{"formula": "reaction HfCp(NH)Cl3* → HfCp(NH)Cl2* + Cl* on Hf/N-terminated HfN(100)", "xc": "RPBE//rev-vdW-DF2", "remark": "the saddle has no imaginary mode on a rigid slab", "ETS − EIS, with the adsorbed reactant as initial state [eV]": 0.61}
{"formula": "Si3H8* → SiH3SiHSiH3* + H* on the Si-terminated tetragonal WSi2(112) surface with 4.8 CH3/nm² preadsorbed", "case": "supercell area of 1.24 nm²", "xc": "RPBE//rev-vdW-DF2", "remark": "the barrier may be too high, as the path starts above the reactants' lowest state; the surface itself rearranges; the layer rearranges into a higher form than its reference, and a lower one may exist; the reactant is unbound in this method, so this means little", "ETS − EIS, with the adsorbed reactant as initial state [eV]": 2.16}
{"formula": "Cl atom transfer from adsorbed AlHCl2 to the Al-terminated NiAl(100) surface, leaving AlHCl*", "xc": "RPBE//rev-vdW-DF2", "ETS − EIS, with the adsorbed reactant as initial state [eV]": 0.16, "energy of the activated complex relative to the reactant in the gas phase [eV]": -1.63}
{"formula": "H-transfer step from adsorbed CHCHCHCHCH to the Pt(111) surface, CHCHCHCHCH* → CHCHCHCHC* + H*", "xc": "r2SCAN+rVV10//rev-vdW-DF2", "remark": "the same calculation in rev-vdW-DF2 missed its lab check", "ETS − EIS, with the adsorbed reactant as initial state [eV]": 0.42}
{"formula": "the reaction (CH3)2NNH2* → N(CH3)2* + NH2* on Ru(0001) precovered with 0.6 cymene per nm²", "case": "1.59 nm² cell, cymene: p-cymene", "xc": "optB88-vdW//rev-vdW-DF2", "remark": "the same calculation in rev-vdW-DF2 missed its lab check on clean surfaces' barriers", "ETS − EIS, with the adsorbed reactant as initial state [eV]": 0.29}
{"formula": "reaction ScCp2Cl* → ScCp2* + Cl* on Al/Sc-terminated Al3Sc(111) precovered with 6.9 Cl per nm²", "case": "supercell area of 2.03 nm²", "xc": "rev-vdW-DF2", "remark": "this method missed its lab check on clean surfaces' barriers; an adsorbed state may be short-lived; the barrier may be too high, as the path starts above the reactants' lowest state", "ETS − EIS, with the adsorbed reactant as initial state [eV]": 0.84}
{"formula": "decomposition of TaI* to Ta* and I* on the (10-12) surface of TaSi2, Si-terminated and precovered with 15.7 Si per nm²", "case": "supercell area of 1.53 nm²", "xc": "optB88-vdW//rev-vdW-DF2", "remark": "the same calculation in rev-vdW-DF2 missed its lab check on clean surfaces' barriers; the surface itself rearranges; the layer rearranges into a lower form than its reference; counts from the reactant's rearranged layer; the top may be too high, as its layer is in a higher form than the reactant's; the layer is metastable", "ETS − EIS, with the adsorbed reactant as initial state [eV]": 0.95}
{"formula": "reaction Mo((CH3)3CN)2(N(CH3)2)2* → Mo((CH3)3CN)2(CH3NCH2)(N(CH3)2)* + H* on Si-terminated tetragonal MoSi2(112) precovered with 4.8 Cl per nm²", "case": "supercell area of 1.65 nm²", "xc": "rev-vdW-DF2", "remark": "this method missed its lab check on clean surfaces' barriers; the surface itself rearranges; the layer rearranges into a higher form than its reference, and a lower one may exist", "ETS − EIS, with the adsorbed reactant as initial state [eV]": 1.54}